DFT results

Crystal & Symmetry & System & Method & Remark & Result \\
\hline
H-terminated Ge(100)-(2×1) (one H per dimer atom) & - & etch step (*Ge)2(*GeH)GeH + H2O(g) + NH3(g) → (*Ge)2(*GeH)Ge(OH) + H2(g) + NH3(g) (H2O replacing H, with NH3 as the proton's relay), 1.28 nm² surface cell & r²SCAN+rVV10 & - & interatomic distance between the newly bonded Ge and O atoms in the product 1.80 angstrom \\
RuBr$_3$ & P6$_3$/mcm & - & optB88-vdW//rev-vdW-DF2 & not checked against measurements; has imaginary modes; open d shells are described poorly without a U & ΔE$_f$ (from solid Ru and Br₂ gas) -0.6 eV/atom \\
bare W(110) & - & reaction [C5H4N]* + Hf(MeCp)2Me(OMe) → Me* + [C5H4N]Hf(MeCp)2(OMe)* (Hf(MeCp)2Me(OMe) = methoxo(methyl)bis(methylcyclopentadienyl)hafnium) at a full inhibitor layer of pyridine (bound by pyridine → C5H4N* + ½ H2; 4.7 per nm²), less one molecule per cell,, 1.48 nm² cell & optB88-vdW//r²SCAN+rVV10 & not checked against measurements & reaction energy from the separated reactants to the adsorbed products -0.03 eV \\
gas-phase reaction SiH2Me2 → SiHMe + CH4 & - & - & ωB97M(2)//PBE0-D3(BJ) & - & reaction enthalpy at 298 K 222.7 kJ mol⁻¹ \\
gas-phase reaction Ti(NMe2)3(OSiH3) → Ti(NMe2)3 + OSiH3 & - & - & a collision-limit estimate on ωB97M(2)//PBE0-D3(BJ) & not checked against measurements & upper limit of log10 k∞ (k∞ in s⁻¹) at 200 °C -40.2; upper limit of log10 k∞ (k∞ in s⁻¹) at 300 °C -29.9; upper limit of log10 k∞ (k∞ in s⁻¹) at 400 °C -22.7 \\
AlN(10-10), with one NH2 on each top Al and one H on each top N, after adsorbing 6.5 HCl per nm² & - & 0.93 nm² surface cell & r²SCAN+rVV10 & - & mean Bader charge (added Cl held by hydrogen bonds alone) -0.79 e \\
gas-phase dissociation GaH2Me⁻ → GaHMe + H⁻ & - & - & ωB97M-V//ωB97X-D3(BJ) & not checked against measurements & ΔE$_{diss}$(0 K) 2.70 eV \\
amorphous In-Zn oxide (In:Zn = 1:5) & - & In atom (bonded to 5 O; 3.78 Å from the defect) at an O vacancy (charge 0; the missing O was bonded to 4 Zn; nearest metals Zn at 1.7 Å, Zn at 1.9 Å, Zn at 2.1 Å, Zn at 2.8 Å and Zn at 2.9 Å) & HSE06 on r²SCAN geometries & such values missed their lab check, which had only other elements; a learned potential made the glass; it may ionize in a larger cell & ¹¹⁵In nuclear quadrupole coupling constant (C_Q) -154 MHz \\
InP & F$\bar{4}$3m & strained along the (110) plane normal, no lateral cell relaxation & r2SCAN meta-GGA & - & strain energy at 18% tensile strain 229.4 meV atom⁻¹; strain energy at 21% tensile strain 292.9 meV atom⁻¹; strain energy at 24% tensile strain 358.1 meV atom⁻¹; strain energy at 27% tensile strain 423.7 meV atom⁻¹; strain energy at 30% tensile strain 488.4 meV atom⁻¹ \\
antipolar orthorhombic (Pbca) HfO$_2$ doped with 9.38 cat.% Mg, charge-compensated by oxygen vacancies on 4.69% of the O sites & - & 0 GPa, Hf$_{29}$Mg$_3$O$_{61}$ quasirandom supercell, single configuration & r²SCAN+rVV10 & not checked against measurements & ΔE vs. Pca2_1 -12.2 meV per formula unit \\
Mg at the Σ5 (210)[001] symmetric tilt grain boundary in fcc Cu & - & substituting for Cu 1.1 Å from the boundary plane, one solute atom per 0.86 nm² & r2SCAN meta-GGA & this method missed its lab check & dopant or impurity segregation energy, bulk Cu substitutional site as zero (negative if trapped) -0.01 eV \\
reaction Al(CH3CH(CH2)CH3)2(Cp)* → Al(CH3CH(CH2)CH3)(Cp)* + CH3CH(CH2)CH3* on Al-terminated RuAl(100) & - & - & RPBE//rev-vdW-DF2 & - & transition-state level on the energy profile, with the gas-phase reactant as zero 0.81 eV \\
reaction Cu(P(CH3)3)(acac)(g) + 3/2 [Al(N(CH3)2)3]2(g) + 7/2 H2(g) → CuAl2(s) + Al(N(CH3)2)2(acac)(g) + P(CH3)3(g) + 7 HN(CH3)2(g) & - & acac: acetylacetonate & RPBE//rev-vdW-DF2 & this method missed its lab check, putting depositions too far uphill & E$_{elec}$(products) − E$_{elec}$(reactants) -0.73 eV; ΔG at 200 °C with each gas at 1 bar -3.32 eV; ΔG at 300 °C with each gas at 1 bar -3.95 eV; ΔG at 400 °C with each gas at 1 bar -4.55 eV \\
gas-phase reaction GaH2(OEt) → GaH2 + OEt & - & - & r²SCAN-D4//PBE0-D3(BJ) & not checked against measurements & ΔH$_{diss}$(298 K) of the bond 370.9 kJ mol⁻¹ \\
a-Al$_2$O$_3$ slab with 7.2 surface OH per nm² & - & reaction O-H* + MoCl5 → O-MoCl4* + HCl at a full inhibitor layer of acetylacetone (enol) (bound by Hacac + OH* → C5H7O2* + H2O; 3.6 per nm²), less one molecule per cell,, 1.11 nm² supercell & optB88-vdW//r²SCAN+rVV10 & not checked against measurements; one patch of a glass that a learned potential made; the slab has a lower form; the top may be a constrained point on the way into the layer & apparent barrier (transition state vs. separated reactants) -0.47 eV; change in transition-state energy due to the inhibitor (inhibited − uninhibited, most favorable site on each) 0.76 eV \\
α-cristobalite SiO2(101) with 4.9 single silanols per nm² & - & C atom (in C12H34N4Zr; bonded to 3 H and N; C-N 1.46 Å; one of 3 alike) of reacted Zr(NEtMe)4 (turned into C12H34N4Zr (with H2 from the slab, on O)), coverage 0.61 per nm² & r²SCAN+rVV10 & other products may be lower & C–H bond length 1.10 angstrom; height relative to the topmost heavy atom of the surface before adsorption 1.8 angstrom \\
C$_2$H$_2$* → CHC* + H* on the Si-terminated CoSi$_2$(111) surface & - & - & harmonic transition-state theory on RPBE//rev-vdW-DF2 & - & lg(k$_{fwd}$/s⁻¹) at 200 °C -4.2; lg(k$_{fwd}$/s⁻¹) at 300 °C -1.1; lg(k$_{fwd}$/s⁻¹) at 400 °C 1.0; log10 of the reverse reaction rate per site in s⁻¹ at unit coverages and 300 °C 5.0; log10 γ at 300 °C, γ = reaction probability per gas-surface collision -2.9 \\
CH$_3$OH/IrSi(011), Si-terminated, axes b < a < c & - & - & detailed balance with unit sticking on rev-vdW-DF2 & this method missed its lab check on binding energies & log10 of the desorption rate constant in s⁻¹ at 200 °C 6.7; log10 of the desorption rate constant in s⁻¹ at 300 °C 8.3; log10 of the desorption rate constant in s⁻¹ at 400 °C 9.4 \\
an isolated pair of neutral Sb and Te atoms & - & lowest electronic state found, relative to the separate atoms & scalar-relativistic PBE0 & not checked against measurements & V(r = 0.8 Å) 763.0 eV; V(r = 0.9 Å) 486.1 eV; V(r = 1 Å) 308.9 eV; V(r = 1.1 Å) 198.7 eV; V(r = 1.2 Å) 130.1 eV; V(r = 1.3 Å) 86.66 eV \\
Si$_{32}$P$_4$O$_{74}$ supercell representing PSG with Si/P = 8 & - & one H2O molecule, transition state, bottleneck of one cell, ring atoms: 9 Si, 2 P and 11 O, center to nearest atom of unperturbed glass: 1.54 Å, shortest contact: 1.61 Å for H–O & r²SCAN+rVV10 & the glass is a bond-switching model & rigid-host harmonic frequency ω of guest mode 7 (in descending order of frequency) 350 cm^-1; rigid-host harmonic frequency ω of guest mode 8 (in descending order of frequency) 170 cm^-1 \\
In-Ga-Zn oxide (amorphous, 2:1:3 metal atomic ratio) & - & O atom (neighbours Ga at 1.86 Å (which has 4 O), Ga at 1.86 Å (4 O), In at 2.11 Å (4 O); 3.76 Å from the defect) at an O vacancy holding one H (charge 0; as H on metal; the missing O was bonded to 3 In and 1 Zn; nearest metals In at 2.0 Å, In at 2.1 Å, Zn at 2.4 Å, Zn at 3.2 Å and Zn at 3.2 Å) & LAK on r²SCAN geometries & a learned potential made the glass; it may ionize in a larger cell; this form is never the stable one in HSE06 & s contribution to the local spin moment in the PAW sphere 0.008 electrons; l = 1 projected spin population in the atom's PAW augmentation sphere 0.052 electrons \\
TaN & P$\bar{6}$m2 & copper replacing tantalum & RPBE on r²SCAN geometries & not checked against measurements & Cu impurity formation energy, referenced to bulk Cu and bulk Ta 3.72 eV \\
amorphous oxide of In and Ga in the atomic ratio 1:5 & - & O atom (bonded to 3 Ga; 2.74 Å from the defect) at interstitial H (charge +1; as a hydroxyl; nearest metals Ga at 2.3 Å, Ga at 2.6 Å, Ga at 2.6 Å, Ga at 2.7 Å and Ga at 2.9 Å) & r2SCAN meta-GGA & such values missed their lab check; a learned potential made the glass & ¹⁷O quadrupolar coupling constant C_Q 7.52 MHz; asymmetry parameter η of the electric field gradient tensor 0.26 \\
one adsorbed Cu atom on an Rh(110) substrate & - & - & transition-state theory on r²SCAN+rVV10 with PBEsol's prefactor & this method missed its lab check on barriers; the slab's magnetism may be an artefact; the prefactor is assumed, and may be tenfold off & site-exchange rate per path with a top-layer atom, 25 °C 0.0038 s⁻¹; site-exchange rate per path with a top-layer atom, 100 °C 3.7 s⁻¹; site-exchange rate per path with a top-layer atom, 250 °C 9100 s⁻¹; site-exchange rate per path with a top-layer atom, 400 °C 690000 s⁻¹ \\